Calculations on the reaction Si-O + H2 → Si-H + H-O of one molecule with one Si-O bond in silicon oxycarbide (amorphous, 9 at% C, 0 at% H, model formula Si₄₂C₁₀O₆₄) (at one 1.67 Å bond picked for a low transition state, with the attacked Si bonded to 4 O, and the leaving O to 2 Si at an angle of 158° to the bond) with transition-state theory on r2SCAN+rVV10 (remark: not checked against measurements; the glass is a bond-switching model; may be several orders of magnitude too high; no tunnelling or back reaction) yield a log₁₀ k (k in s⁻¹, from the reactant complex, 25 °C) of -17.9 and a log₁₀ of the pseudo-first-order rate constant per bond in s⁻¹, in equilibrium with gas at 1 bar and 25 °C of -19.6.